First-principles data

According to DFT-r2SCAN, cubic Cu3Si (tricopper silicide) [Pm-3m] has a net moment of 0.00 μB per atom.

At the r²SCAN+rVV10 level, monoclinic Al3SbSe4 [C2/m] shows a net moment of 0.00 μB per atom.

At the DFT-r2SCAN level, hexagonal Gd2PdP2 [P63/mmc] (remark: the magnetic order is undecided) shows a net moment of 2.84 μB per atom.

At the DFT-PBEsol level, Mg3BN3 [P63/mmc] shows a net moment of 0.00 μB per atom.

According to DFT-r2SCAN, orthorhombic KMoF4 [Cmcm] has a net moment of 0.00 μB per atom.

According to DFT-r2SCAN, rhombohedral MgTi6N3 [R-3m] has a net moment of 0.11 μB per atom.

At the r²SCAN+U level, monoclinic Cs2NiO2(O2) [C2/c] shows a net moment of 0.14 μB per atom.

According to HSEsol, TlLaSe2 [I41/amd] has a net moment of 0.00 μB per atom.

At the DFT-r2SCAN level, orthorhombic Ba2Co4Ge3As [Amm2] shows a net moment of 0.00 μB per atom.

At the DFT-PBE level, Ag2HgO2 [P43212] shows a net moment of 0.00 μB per atom.

At the DFT-r2SCAN level, orthorhombic Gd2PtGe [Amm2] shows a net moment of 0.01 μB per atom.

At the DFT-r2SCAN level, monoclinic NaBiHf2O6 [Pc] shows a net moment of 0.00 μB per atom.

According to DFT-r2SCAN, triclinic K2V3O8 [P1] (remark: the magnetic order is undecided) has a net moment of 0.08 μB per atom.

At the r²SCAN+rVV10 level, rhombohedral BiTeF [R3m] shows a net moment of 0.00 μB per atom.

At the DFT-PBE level, InTeI [P21/c] shows a net moment of 0.00 μB per atom.

According to DFT-r2SCAN, Tb6OsIr [Pmc21] (remark: 4f moments left out) has a net moment of 0.00 μB per atom.

At the DFT-r2SCAN level, tetragonal EuRhSi [P4/nmm] shows a net moment of 0.00 μB per atom.

At the DFT-r2SCAN level, trigonal Ga2(BO3)F3 [P31c] shows a net moment of 0.00 μB per atom.

At the r²SCAN0 level, K2CaBeF6 [Fm-3m] shows a net moment of 0.00 μB per atom.

According to DFT-r2SCAN, rhombohedral Li6Zn4O7 [R3] has a net moment of 0.00 μB per atom.

At the r²SCAN+rVV10 level, Mo3TeSe4S [P3m1] shows a net moment of 0.00 μB per atom.

According to r²SCAN+rVV10, orthorhombic CuCoO2(OH)2 [Pmc21] (remark: the magnetic order is undecided) has a net moment of 0.25 μB per atom.

At the DFT-r2SCAN level, cubic LiSr2In [Fm-3m] (remark: the magnetic order is undecided) shows a net moment of 0.03 μB per atom.

At the DFT-PBE level, γ-triphosphorus pentanitride [Imm2] shows a net moment of 0.00 μB per atom.

According to r²SCANh, orthorhombic magnesium tin nitride has a net moment of 0.00 μB per atom.

According to DFT-r2SCAN, cubic Cs2AgAsI6 [Fm-3m] has a net moment of 0.00 μB per atom.

According to r²SCAN+rVV10, HgTi2N2Cl4 [C2/c] has a net moment of 0.00 μB per atom.

At the r²SCAN+U level, monoclinic CrF2 (chromium(II) fluoride) [C2/m] shows a net moment of 0.00 μB per atom.

According to DFT-r2SCAN, tetragonal Mn2CoZnC [P4/mmm] has a net moment of 1.57 μB per atom.

At the DFT-r2SCAN level, orthorhombic ThPtIn [Pnma] shows a net moment of 0.00 μB per atom.

According to DFT-r2SCAN, trigonal K4Te2(CO3) [P-3m1] has a net moment of 0.00 μB per atom.

At the r²SCAN+U level, K2NiF5 [P4/mmm] shows a net moment of 0.00 μB per atom.